Simulation summary

r2SCAN+rVV10 run on CuCd2BSe4 [I-42m, no. 121] finished: equilibrium crystal shape (ECS) elongation = 1, ECS flatness = 1.04, relative area of the most exposed facet family in the Wulff construction = 72 %, ⟨γ⟩_Wulff = 0.42 J m-2, formation energy E_f of 5 nm NPs = -0.315 eV atom⁻¹, sphericity of the Wulff shape = 0.90
r2SCAN+rVV10 run on hexagonal FeInO3 finished: equilibrium crystal shape (ECS) elongation = 1.02, ECS flatness = 1, relative area of the most exposed facet family in the Wulff construction = 39 %, ⟨γ⟩_Wulff = 1.55 J m-2, formation energy E_f of 5 nm NPs = -1.664 eV atom⁻¹, sphericity of the Wulff shape = 0.95
r2SCAN+U run on hollandite-type manganese(IV) oxide finished: equilibrium crystal shape (ECS) elongation = 1.63, ECS flatness = 1, relative area of the most exposed facet family in the Wulff construction = 38 %, ⟨γ⟩_Wulff = 1.16 J m-2, formation energy E_f of 5 nm NPs = -1.720 eV atom⁻¹, sphericity of the Wulff shape = 0.90
r2SCAN+rVV10 run on monoclinic bismuth chromite finished: equilibrium crystal shape (ECS) elongation = 1.04, ECS flatness = 1.01, relative area of the most exposed facet family in the Wulff construction = 43 %, ⟨γ⟩_Wulff = 1.32 J m-2, formation energy E_f of 5 nm NPs = -1.782 eV atom⁻¹, sphericity of the Wulff shape = 0.91
r2SCAN+rVV10 run on YSeF [P21/m] finished: equilibrium crystal shape (ECS) elongation = 1.06, ECS flatness = 1.126, relative area of the most exposed facet family in the Wulff construction = 52 %, ⟨γ⟩_Wulff = 0.75 J m-2, formation energy E_f of 5 nm NPs = -3.088 eV atom⁻¹, sphericity of the Wulff shape = 0.88
DFT-r2SCAN run on Hf4TiN4 [I4/m, no. 87] finished: equilibrium crystal shape (ECS) elongation = 1, ECS flatness = 1.06, relative area of the most exposed facet family in the Wulff construction = 58 %, ⟨γ⟩_Wulff = 1.763 J m-2, formation energy E_f of 5 nm NPs = -1.515 eV atom⁻¹, sphericity of the Wulff shape = 0.83
r2SCAN+rVV10 run on cadmium germanium diphosphide chalcopyrite finished: equilibrium crystal shape (ECS) elongation = 1, ECS flatness = 1.01, relative area of the most exposed facet family in the Wulff construction = 34 %, ⟨γ⟩_Wulff = 0.90 J m-2, formation energy E_f of 5 nm NPs = 0.000 eV atom⁻¹, sphericity of the Wulff shape = 0.96
r2SCAN+rVV10 run on Sc2SbS [Pnma, no. 62] finished: equilibrium crystal shape (ECS) elongation = 1.05, ECS flatness = 1.03, relative area of the most exposed facet family in the Wulff construction = 25 %, ⟨γ⟩_Wulff = 1.13 J m-2, formation energy E_f of 5 nm NPs = -1.459 eV atom⁻¹, sphericity of the Wulff shape = 0.96